{"compound": "Si(110) with H termination away from the reaction site", "system": "reaction GeH3CH3(g) → GeH2CH3* + H* (dissociative adsorption) at two bonded surface atoms (bare Si and bare Si), A = 1.25 nm² per surface cell", "method": "RPBE//r2SCAN+rVV10", "remark": "not checked against measurements", "pre-reaction adsorption energy, negative when bound [eV]": 0.07, "reaction energy ΔE, separated reactants → product [eV]": -1.66}